* zinc-blende GaP [F-43m], vacancy of P, net spin 1 μB at charge +2 and 0 μB at charge +1: r2SCAN (remark: one charge is never the lowest (negative U); one charge would lose its carrier to a band; this method missed its lab check) (2+/+) double donor level above the valence band -0.16 eV, (2+/+) double donor level below the conduction band 2.01 eV
* amorphous Ga-Zn oxide (Ga:Zn = 1:1), Ga atom (bonded to 4 O; 3.75 Å from the defect) at an O vacancy holding one H (charge -1; as H on metal; the missing O was bonded to 2 Ga and 1 Zn; nearest metals Ga at 1.8 Å, Ga at 1.8 Å, Zn at 2.4 Å, Zn at 3.0 Å and Zn at 3.3 Å): r2SCAN (remark: such values missed their lab check; a learned potential made the glass; metals trap two of the electrons; the sign means little, as η is near 1) ⁷¹Ga C_Q -14.6 MHz, η (EFG) 0.94
* GaN(101̄0) surface with every topmost Ga capped by one NH₂ and every topmost N by one H, N atom (in C6H18HfN3; bonded to 2 C and Hf; one of 3 alike) of the adsorbed product of the step N-H* + Hf(NMe2)4 → N-Hf(NMe2)3* + HNMe2, adsorption density 1.01 nm⁻²: r²SCAN+rVV10 (remark: the product may have lower forms) shortest N–C bond length 1.45 Å, longest N–C bond 1.46 Å, d(N–Hf) 2.12 Å, Δz above the uppermost heavy atom of the adsorbate-free surface 1.9 Å
* decomposition of chemisorbed or physisorbed SiHF₂ to surface-bound SiHF and F on Si/Ti-terminated Ti₅Si₃(0001): harmonic transition-state theory on optB88-vdW//rev-vdW-DF2 (remark: the same calculation in rev-vdW-DF2 missed its lab check on barriers; the program warned about an electronic state; the barrier may be too low, as DFT didn't follow the whole path) log10(kf/s⁻¹) at 200 °C 8.6, log10(kf/s⁻¹) at 300 °C 9.4, log10(kf/s⁻¹) at 400 °C 9.9, log10 kb (s⁻¹ per site, unit coverages) at 300 °C 2.3
* β-Si₃N₄(0001) with surface group densities of 6.0 nm⁻² for NH₂ and 6.0 nm⁻² for NH, etch step (*N)2(*NH)SiF + HF(g) → (*N)2SiF2···*NH2 (HF adding across the Si-N back bond (to *NH); biaxially strained by -2%), supercell cross-section 1.44 nm²: transition-state theory on r²SCAN+rVV10 (remark: this method missed its lab check on barriers; a lower path may exist) log10 of the rate constant in s⁻¹ for reaction from the adsorbed state at 25 °C -13.5, log10 of the rate constant in s⁻¹ for reaction from the adsorbed state at 250 °C -2.3, log10 of the rate constant in s⁻¹ for reaction from the adsorbed state at 600 °C 3.7
* interstitial O near the interface of monoclinic HfO2(001) on amorphous SiO2, 5.4 Å into the amorphous SiO2 from interface 2, bonded to 2 Si at charge 0, bonded to 2 Si at charge -2: HISS (remark: one site in one model; a metastable level in HSE06; the defect moves or rebonds away from this site; the same calculation in HSE06 missed its lab check) CTL (0/-1) relative to the m-HfO₂ VBM 3.49 eV
* gas-phase proton-transfer reaction SiH₂ClNH₂ + NH₃ → SiH₂(NH₂)₂ + HCl: ωB97M-V//ωB97X-D3(BJ) Eckart κ(T) for the highest transition state at T = 100 °C 1, Eckart κ(T) for the highest transition state at T = 200 °C 1, Eckart κ(T) for the highest transition state at T = 300 °C 1, Eckart κ(T) for the highest transition state at T = 400 °C 1
* TiO₂(101) (anatase, clean surface), N atom (bonded to 2 H and C, and to Ti of the surface) of intact adsorbed aniline, adsorption density 0.86 nm⁻²: HSE06 ΔSCF on r²SCAN+rVV10 geometries (remark: not checked against measurements) N 1s XPS chemical shift vs. N bonded to 2 H and C in gas-phase aniline (C6H5NH2) 0.51 eV